formula & space group & method & calculated band gap [eV] \\
\hline
ordered Cs$_{0.5}$Rb$_{1.5}$Te & P$\bar{4}$m2 & HSE03 & 2.34 \\